First-principles data

the gas-phase reaction Sn(CH3)I3 + HI → SnI4 + CH4 was studied in ωB97X-D3(BJ), where its Sn-I bond length in the first product (bond formed by the reaction) equals 2.62 Å, its MBO(Sn–I) for the new bond in the first product equals 1.08, its Hirshfeld charge q(Sn) in the first product equals 0.29 e, its H-C bond length in the second product (bond formed by the reaction) equals 1.10 Å and its Mayer bond order between the newly bonded H and C atoms in the second product equals 1.00. Within r2SCAN meta-GGA, a Zn atom (neighbours O at 1.86 and 1.92 Å; H at 1.67 and 2.10 Å; nearest metal Zn at 2.82 Å; 1.59 Å from the defect) at an O vacancy holding two H (charge 0; as two H on metals; the missing O was bonded to 1 Ga and 3 Zn; nearest metals Zn at 1.6 Å, Ga at 2.0 Å, Zn at 2.2 Å, Zn at 2.3 Å and Ga at 3.3 Å) in amorphous oxide of Ga and Zn in the atomic ratio 1:5 (remark: not checked against measurements; a learned potential made the glass; with the core hole its sign may differ) is found to have an initial-state zinc 1s core-electron binding energy minus its mean value in the film without defects of 1.07 eV and an initial-state Zn 1s core-level binding energy shift relative to the same atom in the defect-free structure of 0.67 eV. A Zn atom (bonded to 4 O; 3.37 Å from the defect) at an O vacancy (charge 0; the missing O was bonded to 1 Ga and 2 Zn; nearest metals Zn at 1.3 Å, Ga at 1.6 Å, Zn at 2.2 Å, Zn at 3.4 Å and Ga at 3.4 Å) in amorphous oxide of Ga and Zn in the atomic ratio 1:2 was studied in r2SCAN meta-GGA (remark: not checked against measurements; a learned potential made the glass; with the core hole its sign may differ), where its initial-state zinc 1s core-electron binding energy minus its mean value in the film without defects equals -0.34 eV and its initial-state Zn 1s core-level binding energy shift relative to the same atom in the defect-free structure equals 0.11 eV. Ir(MeCp)(cod) adsorbed on Ir(111) precovered with 7.4 O per nm² (1.61 nm² cell, cod: 1,5-cyclooctadiene) was studied in rev-vdW-DF2 (remark: this method missed its lab check on clean surfaces; includes a transfer of charge that depends on the cell, and is probably overstated; it binds differently on the clean surface), where its shift in adsorption energy vs. the clean surface (positive if weaker) equals 0.03 eV. A Ga atom (with a share of the trapped electrons; neighbours O at 1.91, 1.93 and 2.02 Å; nearest metal Ga at 2.40 Å; 1.63 Å from the defect) at an O vacancy holding one H (charge -1; as H on metal; the missing O was bonded to 3 Ga; nearest metals Ga at 1.6 Å, Ga at 1.9 Å, Ga at 2.1 Å, Ga at 3.2 Å and Ga at 3.4 Å) in am-Ga2O3 was studied in r2SCAN meta-GGA (remark: not checked against measurements; a learned potential made the glass; metals trap two of the electrons; without the cell's charged background, about 0.2 eV higher per unit of positive charge; with the core hole its sign may differ), where its initial-state gallium 1s core-electron binding energy minus its mean value in the film without defects equals 0.06 eV and its initial-state Ga 1s core-level binding energy shift relative to the same atom in the defect-free structure equals 0.10 eV. Within PBEsol (partly with r²SCAN force constants) + T-matrix and Boltzmann transport, Ca on Ga's site in ZnInGaO4 [R3m] (ordered model, charge -1, no free-carrier scattering, 1e20 defects/cm³, 300 K, relaxation-time approximation) (remark: the same calculation in r2SCAN missed its lab check on dopants that give free carriers; the defect's scattering is probably a little low; the real, disordered material conducts heat much less well) is found to have a phonon mean free path ℓ at which the normalised accumulated κ is 50% of 200 nm. gaseous MgPh2⁺ (doublet, cation of: diphenylmagnesium) was studied in ωB97X-D3(BJ), where its length of the shortest bond between central Mg and ligand C equals 2.030 Å, its longest centre–ligand distance r_max(Mg–C) equals 2.476 Å and its θ(C–Mg–C) equals 156 degrees. A nearest-neighbor Li_Ga–Sc_Ga pair in GaN (charge 0, spin 1, about Cs symmetry, nucleus: Sc with 4 N at 2.02 to 2.11 Å, part of the defect, 4.61 Å from the atom with the most spin) was studied in DD-PBE0 on HSE06 geometries, where its Voronoi spin population of the atom equals 0.008 electrons. Within r²SCAN-D4//ωB97X-D3(BJ), gas-phase protolytic ligand exchange between Al(C2H5)3 and CH3C(O)OH forming Al(CH3C(O)O)(C2H5)2 and C2H6 (remark: the same calculation in ωB97M-V missed its lab check on activation energies) is found to have an activation enthalpy ΔH‡ at 298 K for the singlet pathway from isolated reactants of -108.8 kJ mol⁻¹. Within r²SCAN on HSE06 geometries, a nearest-neighbor C_O–W_Hf pair in HfZrO4 [No. 7] (polar orthorhombic phase, Hf and Zr in alternate (001) planes, charge +1, spin 1/2, on the O site with 2 Hf and 1 Zr at a mean 2.11 Å, about C1 symmetry, nucleus: Hf with 6 O at 2.03 to 2.23 Å and 1 C at 2.36 Å, 2.36 Å from the atom with the most spin) (remark: this charge is never the stable one) is found to have a Voronoi spin population of the atom of -0.005 electrons. The point defect Y_Au in AuAl2 [No. 225] was studied in PBEsol on r²SCAN geometries (remark: not checked against measurements), where its solution energy of Y relative to bulk Y and bulk Au equals 3.02 eV. the encounter complex for gas-phase conversion of HfH2(CH3O)2 and BH3 into HfH3(CH3O) and BH2OCH3 by ligand exchange (calculated as a singlet) was studied in ωB97X-D3(BJ), where its d(B–O) for the bond formed by the reaction equals 3.59 Å and its MBO of the B–O bond that forms in the reaction equals 0.00.